Simulation summary

Within harmonic transition-state theory on rev-vdW-DF2, Zn(C₂H₅)₂(a) → Zn(C₂H₅)(a) + C₂H₅(a) on zinc-precovered rhodium (111) at 15.9 Zn nm⁻² (1.01 nm² cell) (remark: this method missed its lab check on clean surfaces' barriers; may be too fast, as any rise to the separated fragments isn't counted) is found to have a log10 kf(200 °C) in s⁻¹ of 9.9, a log10 kf(300 °C) in s⁻¹ of 10.3, a log10 kf(400 °C) in s⁻¹ of 10.5 and a base-10 logarithm of the reactive sticking coefficient at 300 °C of -2.1.
the dissociation of adsorbed N$_{2}$H$_{4}$ into adsorbed NH$_{2}$NH and H on C$_{2}$H$_{5}$-precovered Ru(10$\bar{1}$5) (5.9 C$_{2}$H$_{5}$ per nm²) (surface cell area 1.35 nm²) was studied in RPBE//rev-vdW-DF2 (remark: the layer has a lower arrangement that the search missed; the barrier may be too high, as the path starts above the reactants' lowest state; the search may have missed a lower arrangement of the layer), where its ΔETS relative to the clean surface (gas-phase reference for both) equals 1.75 eV.
the gas-phase formation of BBr₂OCH(CH₃)₂ and HBr from BBr₃ and CH₃CH(CH₃)OH by protonolysis was studied in CCSD(T)//ωB97X-D3(BJ) (remark: the same calculation in ωB97M-V missed its lab check on activation energies; its basis overbinds saddles with such heavy atoms, so the barrier is probably too low), where its singlet TS enthalpy relative to isolated reactants (T = 298 K) equals 2.9 kJ mol⁻¹.
Ni_Si at the (112)[1-10] symmetric tilt grain boundary in C11b WSi₂ (substituting for Si 2.8 Å from the boundary plane, one solute atom per 0.82 nm²) was studied in DFT-r2SCAN (remark: not checked against measurements), where its ΔE_seg from a substitutional site in bulk WSi₂ (negative = attractive) equals -0.14 eV.
Within B3LYP-D4/C-PCM, the fourth transition state in the aqueous cleavage of the Si-O bond of SiF3-OGa(OH)2(H2O) (a cluster model of a silicate of Ga) by OH⁻ (3 further explicit waters, etchant at 1 mol/L, associative path; at this point: Si-O breaks and H transfer) (remark: the vibrations don't confirm a saddle) is found to have a Si-O bond distance (bond to the leaving group) of 2.960 angstrom and a modulus of the imaginary frequency ωi of 25 cm⁻¹.
The Y–F complex (Y_{Zr}–F_{O}) in monoclinic ZrO₂ (charge +1, spin 1/2, on the O site with 3 Zr at a mean 2.09 Å, about C1 symmetry, nucleus: Y with 6 O at 2.17 to 2.40 Å and 1 F at 2.23 Å, part of the defect, 2.4 Å from the atom with the most spin) was studied in DFT-HSE06, where its Voronoi spin population of the atom equals -0.001 electrons, its site-projected net spin of s character (PAW sphere) equals -0.001 electrons, its d contribution to the site's PAW-sphere spin magnetisation equals -0.002 electrons and its f-orbital spin population in the atom's PAW sphere equals 0.001 electrons.
Within DFT-r2SCAN, N on C's site at the Lomer edge dislocation in C in Fd-3m (Burgers vector 1/2⟨110⟩, line along ⟨110⟩, glide plane (001), core structure: 5/7 ring, one defect per 10.1 Å of line) (remark: not checked against measurements; the crystal between the cell's cores is strongly sheared) is found to have a charge transition level ε(+1/0) at the dislocation core, relative to the bulk VBM of 1.12 eV, a charge transition level ε(0/-1) at the dislocation core, relative to the bulk VBM of 2.91 eV, a charge transition level ε(+1/0) in the bulk, relative to the VBM of 2.80 eV and a charge transition level ε(0/-1) in the bulk, relative to the VBM of 4.01 eV.
Within PBEsol ΔSCF on r2SCAN+rVV10 geometries, an I atom (bonded to In of the surface) of reacted SiH2I2 (split into H2ISi (on As) and I (on In)) on clean (110)-oriented In₀.₅Ga₀.₅As surface (coverage 0.69 per nm²) (remark: not checked against measurements; the alloy is an ordered stand-in; other products may be lower) is found to have a ΔBE(I 3d5/2) vs. I bonded to Si in SiH₂I₂(g) of -2.87 eV.
Within r2SCAN+rVV10, the reaction O-AlMe(OiPr)* + H2O → O-Al(OH)(OiPr)* + CH4 (co-reactant's ligand exchange; following O-H* + AlMe2(OiPr) → O-AlMe(OiPr)* + CH4; the grafted Al is bonded to one O and one OH of the surface) on monoclinic HfO₂(-111) ALD starting surface with 2.3 terminal hydroxyls and 2.3 bridging hydroxyls (OH) per nm² (1.31 nm² cell) is found to have a ZPE correction to the activation barrier, relative to the adsorbed state of -0.11 eV, a difference in zero-point energy between the transition state and the separated reactants of 0.01 eV, a change in the pre-reaction adsorption energy on including ZPE of 0.12 eV and a zero-point energy correction to the reaction energy from the separated reactants to the separated products of 0.04 eV.
Within G0W0@ωB97X-D3(BJ)//ωB97X-D3(BJ), gaseous SiCl(SH) (name: chloro(sulfanyl)silicon) is found to have an EB of occupied level 7 (numbered from the HOMO, degenerate levels grouped) of 16.7 eV.
An O atom (bonded to 2 In and 2 Ga; 3.66 Å from the defect) at an O vacancy with one H 2.2 Å away (charge -1; as H on metal; the missing O was bonded to 3 Ga; the metals nearest to the vacant site are Ga at 1.5 Å, Ga at 1.6 Å, Ga at 2.2 Å, In at 3.2 Å and Ga at 3.4 Å) in amorphous In-Ga oxide (In:Ga = 1:5) was studied in HSE06 on r2SCAN geometries (remark: such values missed their lab check; a learned potential made the glass; metals trap two of the electrons, and in HSE06 such forms are almost never as stable as charge +1), where its ¹⁷O NMR quadrupolar coupling parameter C_Q equals -2.19 MHz.
one S atom on free-standing monolayer 1H-WS2 with two S vacancies, one in each face and as close as they can be was studied in RPBE-D3(0) on r2SCAN+rVV10 geometries (remark: r2SCAN+rVV10 missed the one such barrier measured; bonds of the sheet break open; changing places with one of the sheet's atoms may be far easier; partly strain, at r2SCAN+rVV10's lattice constant), where its energy of the membrane-crossing transition state relative to the separated atom and sheet equals -2.13 eV and its transition-state energy for passing through, relative to an adatom on the pristine sheet equals -0.27 eV.
Within r2SCAN ΔSCF, an O atom (neighbours In at 2.13 Å (which has 5 O), In at 2.29 Å (5 O), In at 2.32 Å (6 O), In at 2.33 Å (5 O); 2.4 Å from the defect) at an O vacancy (charge 0; the missing O was bonded to 3 In; nearest metals In at 1.9 Å, In at 1.9 Å, In at 2.5 Å, In at 3.0 Å and Ga at 3.4 Å) in amorphous InGaZnO_x (In/Ga/Zn molar ratio 3/2/1) (remark: not checked against measurements; a learned potential made the glass) is found to have a ΔEB(O 1s) with respect to the pristine-film O average of -0.10 eV.
interstitial O in the HfO₂/Si(001) interface region (0.7 Å into the Si from interface 1, the upper (001) face of Si against HfO2, bonded to 2 Hf + 1 Si at charge 0, bonded to 3 Hf at charge -2, Fermi level at the VBM of Si, against O2 molecules) was studied in HISS (remark: one site in one model; includes a wider rearrangement of the stack; its rebonding leaves an atom further out short of a bond; not converged with the cell's size; its depth differs with its charge; not checked against measurements), where its formation energy for a defect charge of -1 equals -1.30 eV.
Within harmonic transition-state theory on r2SCAN+rVV10//rev-vdW-DF2, the reaction SiH3Cl* → SiH2Cl* + H* on Ni/Si-terminated NiSi(111) precovered with 6.9 Cl per nm² (1.16 nm² cell) (remark: the same calculation in rev-vdW-DF2 missed its lab check on clean surfaces' barriers; the layer rearranges into a higher form than its reference, and a lower one may exist) is found to have a log10(k_rev/s⁻¹) at 300 °C, per site at unit coverages of 6.5.
One impact of a neutral 50 eV Ar atom on bare Mo(110) slab (incident along the normal, aimed at a point 0.1 Å from the middle of the widest gap between the top atoms, on a line that passes 1.56 Å from Mo at the top and 1.72 Å from Mo at the top, slab at 0 K, depths below the host's highest atom, negative above it) was studied in r2SCAN molecular dynamics (remark: one trajectory, not a mean), where its distance from the projectile to the nearest atom at 209 fs equals 4.50 angstrom.